Simulation summary

| compound | method | remark | E_seg relative to the same defect in bulk TiN (negative = bound) [eV] |
|---|---|---|---|
| diffusion of the pair of substitutional O and a vacancy on N sites along the Σ5 (001) twist grain boundary in rock-salt TiN | r2SCAN | not checked against measurements | -1.83 |